amorphous SiO2 with a surface OH density of 4.1 nm⁻², band of the twist of CH2 bonded to C and O (one mode per cell) at the reacting site after the step O-H* + SiMe3(OEt) → O-SiMe2(OEt)* + CH4, 1.5 nm² per periodic cell
functional: rev-vdW-DF2
remark: such values missed their lab check in r2SCAN+rVV10; one small patch, and a learned potential made the glass; the product may have lower forms
wave number (harmonic): 1270 1/cm

wurtzite gallium nitride (P63mc), Li–B defect pair (Li_{i}–B_{Ga}), charge +1, Cs symmetry, local vibrational mode: the highest of 9
functional: HSE06 at r²SCAN's lattice
wave number within the harmonic approximation: 876 1/cm

Ru(0001) with a (2×2) O adlayer at quarter-monolayer coverage in hcp hollows, band of the bend of CH bonded to two C and Ru (mixed with the C-C stretch of CH bonded to two C and Ru; the 4th highest in wavenumber of 7 such; 6 modes per cell) at the reacting site after the step RuCp2 → Ru(C5H5)* + C5H5*, 1.0 nm² per periodic cell
functional: PBEsol
remark: such values missed their lab check in r2SCAN+rVV10; the product may have lower forms
mean harmonic wavenumber weighted by IR intensity: 1005 1/cm

4H-silicon carbide, complex of vanadium on the Si site and Mg on the Si site, 4H polytype, charge +1, Cs symmetry, local vibrational mode: the 3rd highest of 4, mostly of atoms other than the defect's Mg, in a phonon gap
functional: HSE06 at r²SCAN's lattice
remark: its lab check passed, but had no case like this
wave number within the harmonic approximation: 653 1/cm

bare Mo(110), band of the rock of CH3 bonded to Mo and Si (the lower in wavenumber of 2 such; 3 modes per cell) at the reacting site before the step F* + SiMe3* → SiMe3F (earlier: SiMe3F dissociates at its bond to F), 1.1 nm² cell
functional: PBEsol
remark: such values missed their lab check in r2SCAN+rVV10
mean harmonic wavenumber weighted by IR intensity: 717 1/cm

β-Si3N4(0001) with NH2 and NH coverages of 6.0 and 6.0 nm⁻², band of the antisymmetric Si-C stretch of CH3 bonded to Si (mixed with the rock of CH3 bonded to Si; the lower in wavenumber of 2 such; one mode per cell) at the reacting site after the step N-H* + SiMe2(NMe2)2 → N-SiMe2(NMe2)* + HNMe2, 1.5 nm² per periodic cell
functional: PBEsol
remark: such values missed their lab check in r2SCAN+rVV10; the product may have lower forms
wave number (harmonic): 652 1/cm

amorphous InGaZnO4 with a surface OH density of 6.9 nm⁻², band of the bend of OH bonded to Ga and In (the higher in wavenumber of 2 such; one mode per cell) at the reacting site before the step O-H* + O-SiMe2(NMe2)* → (O)2SiMe2* + HNMe2 (earlier: SiMe2(NMe2)2 binds at O-H and loses NMe2 as HNMe2), 1.2 nm² per periodic cell
functional: r²SCAN+rVV10
remark: such values missed their lab check in r2SCAN+rVV10; one small patch, and a learned potential made the glass
wave number (harmonic): 1317 1/cm
harmonic frequency with H replaced by D: 957 1/cm

hydroxylated monoclinic HfO2(-111), with 2.3 terminal OH and 2.3 bridging OH per nm², band of the bend of OH bonded to two Hf (the highest in wavenumber of 3 such; one mode per cell) at the reacting site after the step O-H* + HfCl4 → O-HfCl3* + HCl, 1.3 nm² cell
functional: rev-vdW-DF2
remark: such values missed their lab check in r2SCAN+rVV10; the product may have lower forms
wave number (harmonic): 1081 1/cm

Si(110) covered with hydrogen except at the reacting site, band of the Ge-H stretch of GeH bonded to Ge and two Si (one mode per cell) at the reacting site after the step GeH4(g) → GeH3* + H* (at two bonded surface atoms (bare Ge and bare Ge)), 1.3 nm² per periodic cell
functional: r²SCAN+rVV10
remark: the product may have lower forms
wave number (harmonic): 2056 1/cm
Morse-corrected vibrational frequency: 1975 1/cm
harmonic frequency with H replaced by D: 1463 1/cm

zinc-blende GaP (F-43m), O on P's site next to Si on Ga's site, charge 0, Cs symmetry, local vibrational mode: the 3rd highest of 6
functional: PBEsol at r²SCAN's lattice
harmonic wavenumber for a supercell of 64 lattice sites with single-k-point sampling: 425 1/cm

wurtzite aluminum nitride (P63mc), N–Sc defect pair (N_{i}–Sc_{Al}), charge 0, Cs symmetry, local vibrational mode: the only one, mainly a stretch of N-N
functional: PBEsol at r²SCAN's lattice
wave number within the harmonic approximation: 1281 1/cm

zincite (zinc oxide), vacancy–Al defect pair (V_{Zn}–Al_{Zn}), charge -1, C1 symmetry, local vibrational mode: the 4th highest of 7 found about its light atoms, mostly of atoms other than the defect's Al
functional: r2SCAN
remark: its lab check passed, but had no case like this; the defect has a further local mode, which wasn't calculated
wave number within the harmonic approximation: 661 1/cm

hydroxylated α-Al2O3(0001) surface with 15.3 bridging OH groups per nm², band of the symmetric C-H stretch of CH2 bonded to two C (one mode per cell) at the reacting site after the step O-H* + Ru(EtCp)2 → O-Ru(EtCp)* + EtCpH, 1.4 nm² per periodic cell
functional: r²SCAN+rVV10
remark: such values missed their lab check in r2SCAN+rVV10; the product may have lower forms
wave number (harmonic): 2977 1/cm
Morse-corrected vibrational frequency: 2842 1/cm
harmonic frequency with H replaced by D: 2167 1/cm

diamond-cubic germanium, F–N defect pair (F_{i}–N_{Ge}), at the measured lattice, charge 0, C1 but nearly Cs symmetry, local vibrational mode: the 2nd highest of 4
functional: HSE06
remark: the structure may be metastable in r2SCAN
harmonic wavenumber for a supercell of 64 lattice sites with single-k-point sampling: 599 1/cm